| compound | symmetry | case | functional | remark | result |
|---|---|---|---|---|---|
| monoclinic HfO2 | P21/c | La on Hf's site next to interstitial H, charge +1, spin 1/2, about C1 symmetry, nucleus: Hf with 7 O at 2.00 to 2.32 Å, 2.1 Å from the atom with the most spin | PBEsol on HSE06 geometries | the isotropic part lacks core polarization | isotropic component of the ¹⁷⁷Hf hyperfine tensor -15.2 MHz; dipolar ¹⁷⁷Hf hyperfine coupling constant T (A∥ = a<sub>iso</sub> + 2T) -1.06 MHz |
| gaseous GeMeCl2 | - | name: dichloro(methyl)germanium | binary-encounter-Bethe (BEB) theory on Hartree-Fock orbitals with an ωB97M-V threshold | not checked against measurements | 70 eV total electron ionisation (EI) cross-section 12.2 Å²; 100 eV total electron ionisation (EI) cross-section 11.7 Å²; 200 eV total electron ionisation (EI) cross-section 8.93 Å²; 500 eV total electron ionisation (EI) cross-section 5.09 Å²; 1000 eV total electron ionisation (EI) cross-section 3.04 Å² |
| free pair of neutral cesium and hafnium atoms | - | lowest electronic state found, relative to the separate atoms | scalar-relativistic CCSD(T) | not checked against measurements; lacks spin-orbit coupling, which matters here | interatomic potential energy U(r) at r = 1.2 Å 141.1 eV; interatomic potential energy U(r) at r = 1.3 Å 97.31 eV; interatomic potential energy U(r) at r = 1.4 Å 67.23 eV; interatomic potential energy U(r) at r = 1.5 Å 46.65 eV; interatomic potential energy U(r) at r = 1.6 Å 32.68 eV; interatomic potential energy U(r) at r = 1.8 Å 16.00 eV |
| germanium-I | - | Se<sub>Ge</sub> center, charge +1, 1 unpaired electron, no free-carrier scattering, 1e20 defects/cm³, 300 K, relaxation-time approximation | PBEsol (partly with r2SCAN force constants) + T-matrix and Boltzmann transport | the same calculation in r2SCAN missed its lab check on dopants that give free carriers; leaves out scattering by the defect's spin or reorientation; from a small supercell, whose images affect the defect strongly; the host's gap nearly or wholly closes in this functional; sensitive to a small gap between the defect's levels | phonon frequency f_50 at 50% of the accumulated κ<sub>ph</sub> 1.0 THz; phonon mean free path (MFP) at which cumulative κ reaches 50% of the total 580 nm |
| amorphous ternary oxide containing gallium and zinc in a mole ratio of 2 to 1 | - | O atom (bonded to 2 Ga and 1 Zn; 3.21 Å from the defect) at an O vacancy (charge 0; the missing O was bonded to 3 Ga; nearest metals Ga at 1.4 Å, Ga at 1.6 Å, Ga at 2.3 Å, Ga at 3.4 Å and Zn at 3.4 Å) | HSE06 on r2SCAN geometries | such values missed their lab check; a learned potential made the glass | oxygen-17 quadrupolar coupling C_Q 5.96 MHz |
| the second intermediate in the aqueous cleavage of the Ge-O bond of GeCl2(OH)-OGeH3 (a cluster model of GeO2) by acid hydrolysis with H3O⁺ | - | 3 further explicit waters, etchant at 1 mol/L, associative path; at this point: adduct | ωB97M-V/SMD//B3LYP-D4 | - | WBI(Ge–O_leaving) 0.60; charge of the central Ge in Knizia's intrinsic atomic orbital scheme 1.45 e; IAO charge on the leaving O -0.78 e |
| CuI adsorbed on Al-terminated θ-CuAl2(001) precovered with 10.9 Al per nm² | - | 1.46 nm² cell | r2SCAN+rVV10//rev-vdW-DF2 | the same calculation in rev-vdW-DF2 missed its lab check on clean surfaces; an adsorbed state may be short-lived; it may split as it lands | surface binding energy of the adsorbate, E<sub>b</sub> (negative if bound) -4.13 eV; adsorption energy difference from the bare surface (positive if weaker) -0.62 eV |
| organosilicate glass (SiCOH) with CH3/Si = 2/3 (Si<sub>27</sub>C<sub>18</sub>O<sub>45</sub>H<sub>54</sub> model) | - | reaction Si-CH3 + H2O → Si-OH + CH4 of one molecule with one Si-CH3 bond, at the bond with the lowest transition state found | PBE0-D3(BJ) on r2SCAN+rVV10 geometries | barely checked against measurements; the glass is a bond-switching model; probably about 0.2 eV too low, to judge by coupled cluster on molecules | E<sub>TS</sub> − E(lowest state of the molecule beside the bond) 2.03 eV |
| pristine (100) surface of TiN | - | reaction acetone → C3H5O* + H* (by C-H scission, on the surface's metal atoms), 1.16 nm² cell | rev-vdW-DF2//r2SCAN+rVV10 | r2SCAN+rVV10 missed its lab check on barriers | E<sub>TS</sub> − E<sub>IS</sub>, with the adsorbed state as initial state (IS) 1.00 eV; transition-state level, with the zero of energy at the separated reactants 0.04 eV |
| oxygen-deficient Mg-doped rutile TiO<sub>2</sub> (1 Ti-site Mg and 1 O vacancy in 8 f.u.) | - | lowest arrangement found, (110) film clamped to the lattice of RuO2, space group P1, the ideal rutile cell's axes a ≤ b | DFT (LDA) | the same calculation in PBEsol on the r2SCAN+rVV10 structure missed its lab check; for one orientation of the dopants | optical dielectric constant along the a axis 6.25; high-frequency relative permittivity ε<sub>∞</sub> in the b direction 6.32; c-axis electronic dielectric constant 6.84 |
| CaF2-type cobalt disilicide | - | - | RPBE | not checked against measurements | specific Sharvin conductance, (001) plane 0.784 ×10¹⁵ S/m²; specific Sharvin conductance, (110) plane 0.783 ×10¹⁵ S/m²; specific Sharvin conductance, (111) plane 0.811 ×10¹⁵ S/m²; ballistic conductance per area, mean over all planes 0.791 ×10¹⁵ S/m² |
| clean Ru(0001) surface | - | bis(cyclopentadienyl)ruthenium adsorbed on a full inhibitor layer of aniline (bound by aniline → C6H6N* + ½ H2; 1.9 per nm²), 1.57 nm² cell, gas at 10 Pa | transition-state theory on r2SCAN+rVV10 | not checked against measurements; with estimated vibrations | log10 of the equilibrium fractional coverage by the intact molecule at 250 °C, ignoring reactions -4.2 |
| gas-phase dissociation WCpH⁻ → WCp + H⁻ | - | - | ωB97M-V//ωB97X-D3(BJ) | not checked against measurements; a ground state's spin is unsure; a structure keeps a stray imaginary mode | dissociation energy D_0 3.64 eV |
| tetragonal dititanium nitride | P4<sub>2</sub>/mnm, No. 136 | F at a vacancy trap on the N sublattice, F next to 6 Ti | RPBE on rescaled r2SCAN geometries | not checked against measurements | binding energy E<sub>b</sub> between the vacancy and the F interstitial (zero-point vibrations omitted, positive if binding is favourable) 0.72 eV; E<sub>b</sub>(F–vacancy) for interstitial F (positive = bound, incl. r²SCAN ZPE) 0.71 eV |
| free pair of neutral lithium and zinc atoms | - | lowest electronic state found, head-on collision, by centre-of-mass energy | scalar-relativistic MP2 | not checked against measurements | distance of closest approach at 1000 eV 0.2661 Å; distance of closest approach at 3000 eV 0.1576 Å |
| Mo adatom on free-standing 1H-WSe<sub>2</sub> monolayer with a W monovacancy | - | - | HSE06+rVV10 on r2SCAN+rVV10 geometries | the same calculation in r2SCAN+rVV10 missed its lab check | depth of the deepest binding site below the free-atom energy (positive if bound) 12.59 eV; energy at the top of the pass-through barrier, relative to the atom far from the sheet -4.20 eV; energy relative to an adatom on the pristine sheet at its deepest site -11.84 eV; energy difference between the penetration transition state and an adatom on the pristine sheet, positive if the transition state is higher -3.44 eV |
| amorphous ternary oxide containing indium and zinc in a mole ratio of 1 to 1 | - | O atom (bonded to 4 Zn; 2.34 Å from the defect) at interstitial H (charge +1; as a hydroxyl; nearest metals Zn at 2.5 Å, Zn at 2.6 Å, Zn at 2.6 Å, Zn at 2.7 Å and Zn at 2.7 Å) | DFT-r2SCAN | not checked against measurements; a learned potential made the glass; the structure isn't a minimum in HSE06; includes a lasting rearrangement of the glass; without the cell's charged background, about 0.2 eV higher per unit of positive charge; with the core hole its sign may differ | initial-state contribution to the O 1s binding energy shift from the average over O atoms in the defect-free film 0.48 eV; initial-state ΔBE(O 1s) vs. the same atom without the defect 0.09 eV |
| zinc-blende Si<sub>0.5</sub>Ge<sub>0.5</sub> | F-43m, No. 216 | Fe<sub>i</sub> center, an ordered alloy, charge +1, spin 3/2, about C3v symmetry, nucleus: Fe with 4 Si at 2.45 to 2.50 Å and 6 Ge at 2.77 to 2.85 Å, part of the defect and with the most spin | PBEsol on HSE06 geometries | - | spin density integrated over the atom's Voronoi cell 2.160 electrons |
| a free-standing (011) film of 8 cation layers cut from polar orthorhombic (Pca21) ZrO2 | - | polar axis c, with 1 × (O added as a peroxide) on each face per 38 Å² cell, faces named by its polarization as cut | LDA on r2SCAN+rVV10 geometries | not checked against measurements; the film left that phase as it relaxed, and what it became depends on the search | slab energy in excess of the bulk crystal and free O<sub>2</sub> at 0 K, divided by the total area of both surfaces 1.321 J/m2; relative energy ΔE taking the bulk m-phase (P21/c) and isolated O<sub>2</sub> at 0 K as zero 430.0 meV per cation; E<sub>vac</sub> at the face with positive polarisation charge referenced to E<sub>vac</sub> at the face with negative polarisation charge -0.01 eV |
| amorphous mixed oxide of indium, gallium and zinc in the atomic proportions 10:1:1 | - | Zn atom (bonded to 4 O; 3.35 Å from the defect) at an O vacancy (charge 0; the missing O was bonded to 3 In; nearest metals In at 2.0 Å, In at 2.1 Å, In at 2.3 Å, In at 2.9 Å and Zn at 3.2 Å) | DFT-r2SCAN | not checked against measurements; a learned potential made the glass; it may ionize in a larger cell; with the core hole its sign may differ | initial-state contribution to the Zn 1s binding energy shift from the average over Zn atoms in the defect-free film 0.27 eV; initial-state ΔBE(Zn 1s) vs. the same atom without the defect 0.01 eV |
| an isolated pair of neutral K and Hg atoms | - | lowest electronic state found, classical scattering by the repulsive part of the potential, by centre-of-mass energy | scalar-relativistic LDA | not checked against measurements | momentum-transfer cross section at 100 eV 4.60 Å²; momentum-transfer cross section at 300 eV 2.82 Å²; momentum-transfer cross section at 1000 eV 1.54 Å²; momentum-transfer cross section at 3000 eV 0.801 Å² |
| Ti2Cd | I4/mmm | r2SCAN structure | DFT-r2SCAN | - | specific Sharvin conductance, (001) plane 0.254 ×10¹⁵ S/m²; specific Sharvin conductance, (100) plane 0.403 ×10¹⁵ S/m²; specific Sharvin conductance, (110) plane 0.432 ×10¹⁵ S/m²; specific Sharvin conductance, (101) plane 0.401 ×10¹⁵ S/m²; specific Sharvin conductance, (111) plane 0.433 ×10¹⁵ S/m² |
| molecular N<sub>2</sub> at an interstitial site in a-InGaZnO<sub>4</sub> generated with a cooling rate of 3 K/ps | - | at a site beside a void where it rests at charge 0 as an N2 molecule, with N bonded to no metal, and N bonded to no metal, Fermi level at the conduction band minimum, against N2 gas | HISS | a learned potential made the glass; not checked against measurements; without dispersion; one site in one model | formation energy in charge state 0 1.39 eV |
| Σ3 (111) symmetric tilt grain boundary about the [1-10] axis in CsCl-type RuAl, with Cu substituting for Ru | - | 6.49 solute atoms per nm² | PBEsol + Landauer transport | the same calculation in r2SCAN missed its lab check on pure metals' clean boundaries; the solute hardly binds there; the solute's site lies off the boundary plane; may not be converged | additional specific resistance due to the solute -0.34 fΩ m²; resistance–area product (RA) 1.15 fΩ m²; electron reflection coefficient R (mean) 61.6 %; G/A (Landauer) 0.5333 ×10¹⁵ S/m² |